DFT results

1,3-dimethylimidazol-2-ylidene adsorbed on α-cristobalite SiO2(101) with 2.4 OSiMe3 and 2.4 OH per nm², molecular adsorption, coverage 0.61 nm⁻² by HSE06-D3//r2SCAN+rVV10 (remark: not checked against measurements; distant slab atoms move, so it may depend on the cell's size; one of several forms of this termination) → E$_{ads}$ (negative for stable adsorption) -1.10 eV